Calculated properties

Crystal & Symmetry & Case & Functional & Remark & Result \\
\hline
Co2PtTe6 & P-31m & - & GGA-PBEsol & - & second-order elastic constant C33 68.18 GPa; second-order elastic constant C44 30.05 GPa; νH 0.289; longitudinal acoustic velocity (polycrystalline average) 3.479 km/s; transverse elastic wave velocity in the polycrystal 1.896 km/s; θD^el 222.8 K \\
RaAs2O6 & P-31m & - & GGA-PBEsol & - & atomic volume 14 Å³ per atom \\
In2B2PAs3 & Cm & - & SCAN+rVV10 & doubtful: it includes the strain energy of another functional's geometry & E_f 0.1 eV per atom \\
(0 0 1)-oriented MoCoGe surface & Pnma & film thickness 10.4 Å & r2SCAN+rVV10 & - & surface energy σ 2.7 J m⁻² \\